1. gaseous Zr(NH2)4, name: tetraamidozirconium: binary-encounter-Bethe (BEB) theory on G0W0 levels//ωB97X-D3(BJ) (remark: not checked against measurements) total electron-impact ionization cross section at 10 eV 0.377 Å², total electron-impact ionization cross section at 12 eV 1.52 Å², total electron-impact ionization cross section at 15 eV 3.70 Å², total electron-impact ionization cross section at 20 eV 7.42 Å², total electron-impact ionization cross section at 30 eV 12.3 Å², total electron-impact ionization cross section at 50 eV 16.3 Å²
2. amorphous In-Ga-Zn-O (In:Ga:Zn = 1:4:1), O atom (bonded to 1 In, 1 Ga and 1 Zn; to 1 In, 2 Ga and 1 Zn without the defect; 3.85 Å from the defect) at interstitial H (charge -1; as a hydroxyl; nearest metals Ga at 2.5 Å, In at 2.7 Å, In at 2.8 Å, In at 3.2 Å and Ga at 3.2 Å): r2SCAN (remark: such values missed their lab check; a learned potential made the glass; metals trap two of the electrons, and in HSE06 such forms are almost never as stable as charge +1; the sign means little, as η is near 1) oxygen-17 quadrupolar coupling C_Q 4.81 MHz, electric-field-gradient (EFG) asymmetry η 0.96
3. Mo3Al in Pm-3n, Zn on Al's site: optB86b-vdW on r2SCAN geometries (remark: not checked against measurements) heat of solution of zinc (references: bulk Zn and bulk Al) 0.90 eV
4. Os2Al3 in I4/mmm, free-standing 2.83 nm thick (001) film, 20 atomic layers, both faces Al-terminated and cut 1.26 Å above the next Os layer, 300 K, current along [110]: PBEsol + non-self-consistent spin-orbit coupling on rescaled r2SCAN geometries (remark: not checked against measurements) Sharvin conductance per unit width 19.1 G₀/nm, ballistic conductance normalised to cross-sectional area 0.523 ×10¹⁵ S/m², per-area ballistic conductance ratio (G/A)/(G/A)_bulk 0.943, conductivity ratio σ/σ_bulk assuming equal, constant relaxation times 1.09
5. inward hopping of H at the Cu (100) facet, most weakly bound H of a 15.4 atoms/nm² adlayer (9 per cell), others left on the surface, from its most stable surface site to the most stable site up to 2.15 Å deep, no tunneling: RPBE + harmonic transition-state theory on rescaled rev-vdW-DF2 geometries and vibrations (remark: not checked against measurements; a lower minimum on the outer side makes the barrier from there higher; rough, as the saddle is mainly a motion of other atoms; the saddle leads to a state with another adatom moved) log₁₀(k/s⁻¹) at 200 °C 10.5, log₁₀(k/s⁻¹) at 300 °C 11.0, log₁₀(k/s⁻¹) at 400 °C 11.3
6. β-Ga2O3 in C2/m, interstitial H next to interstitial O, net spin 1 μB at charge +2 and 0 μB at charge +1: HSE06 (remark: the pair isn't bound at some charges; the host also self-traps holes; from an extrapolated curve; such barriers missed their lab check, and real ones can be far lower) classical thermal barrier for hole capture from the 1D configuration-coordinate model, starting charge state +1 0.07 eV, hole capture barrier from Marcus theory (initial charge state +1) 0.09 eV
7. gas-phase protonolysis Al(CH₃CH(CH₃)O)(CH₃)₂ + PH₃ → Al(CH₃)₂(PH₂) + CH₃CH(CH₃)OH: r2SCAN-D4//ωB97X-D3(BJ) 298 K reaction enthalpy 95.7 kJ mol⁻¹
8. dimerized Ge(100)-(2×1) with one terminal Ge-H bond per dimer atom, etch step (*Ge)GeH3 + *Ge-H → *Ge + *Ge + GeH4(g) (GeH4 leaving, with a neighbour's H; once the site has reacted with 2 H2), simulation box with 1.28 nm² in-plane area: rev-vdW-DF2//r2SCAN+rVV10 (remark: r2SCAN+rVV10 missed its lab check on barriers) forward barrier height ΔE‡ 1.16 eV, overall E_a (max. rise from any state to a later one, incl. desorption) 1.16 eV
9. SiHCl₃ on Co/Si-terminated CoSi(100) at an EtCp precoverage of 1.9 per nm², slab area 1.56 × 10⁻¹⁴ cm² per cell: rev-vdW-DF2 (remark: it may split as it lands) shortest Cl-Co distance (adsorbate Cl, surface Co) 2.45 Å, longest chlorine-silicon bond length in the adsorbate 2.09 Å, d_Si–H of the adsorbed species 1.48 Å
10. amorphous In-Ga mixed oxide with a molar In-to-Ga ratio of 1:5, In atom (bonded to 6 O at 2.06 to 2.39 Å), undefected host, quenched structure no. 4: LAK on r2SCAN geometries (remark: such values missed their lab check, which had only other elements; a learned potential made the glass; the sign means little, as η is near 1) C_Q(¹¹⁵In) -200 MHz
11. Si₂CN₄ in #41, bismuth incorporated on the carbon sublattice: DD-RSH-CAM (remark: this charge state isn't settled) nearest-neighbour Bi–N distance, charge state +1 2.07 Å, off-centre displacement of the Bi atom at charge +1 1.57 Å, nearest-neighbour Bi–N distance, charge state 0 2.03 Å, off-centre displacement of the Bi atom at charge 0 1.14 Å, nearest-neighbour Bi–N distance, charge state -1 1.98 Å, off-centre displacement of the Bi atom at charge -1 1.03 Å
12. a-SiO_x with x = 1.5 (simulation cell: Si₄₄O₆₆), one Ar atom, lowest-energy site in one cell, centered 3.26 Å from the nearest atom of the pristine glass, shortest contact Ar–O 3.27 Å: PBE0-D3(BJ) on r2SCAN+rVV10 geometries (remark: not checked against measurements; the glass is a bond-switching model) E_sol (vs. free gas, < 0 if bound) -0.21 eV
13. the reaction N2H4* → NH2NH* + H* on Ru(0001) precovered with 1.3 cod per nm², 1.59 nm² cell, cod: 1,5-cyclooctadiene: r2SCAN+rVV10//rev-vdW-DF2 (remark: the same calculation in rev-vdW-DF2 missed its lab check on clean surfaces' barriers) activation energy from the adsorbed reactant 0.84 eV, reverse activation energy relative to the separately adsorbed products 1.75 eV
14. single Mo atom adsorbed on a pseudomorphic Cu bilayer on Pt(111): PBEsol (remark: the adatom is metastable, as it's lower once it enters or rearranges the surface; it's partly embedded in the top layer; functionals disagree on its spin; the added element's arrangement is assumed) distance to the closest Cu atom at the energetically most favorable site 2.41 Å, Δz from the clean surface's topmost atom, at the most stable binding site 0.77 Å, Bader charge q in the most favorable site 0.44 e, absolute Hirshfeld spin moment of the adatom at its most stable site 1.98 μB
15. amorphous Ga-Zn mixed oxide with a molar Ga-to-Zn ratio of 1:1, Ga atom (bonded to 4 O at 1.82 to 1.86 Å), undefected host, quenched structure no. 4: LAK on r2SCAN geometries (remark: such values missed their lab check; a learned potential made the glass; the sign means little, as η is near 1) NQCC C_Q for Ga-71 9.9 MHz
16. amorphous In-Ga-Zn-O (In:Ga:Zn = 4:1:1), O atom (neighbours Ga at 1.83 Å (which has 4 O), Zn at 2.02 Å (4 O), In at 2.09 Å (5 O); 2.58 Å from the defect) at an O vacancy (charge +2; the missing O was bonded to 2 In, 1 Ga and 1 Zn; nearest metals Zn at 2.2 Å, Ga at 2.3 Å, In at 2.5 Å, In at 2.5 Å and Ga at 3.2 Å): LAK ΔSCF on r2SCAN geometries (remark: not checked against measurements; a learned potential made the glass; includes a lasting rearrangement of the glass; without the cell's charged background, about 0.2 eV higher per unit of positive charge) O 1s chemical shift in binding energy, referenced to the average of all O sites in the defect-free film 0.45 eV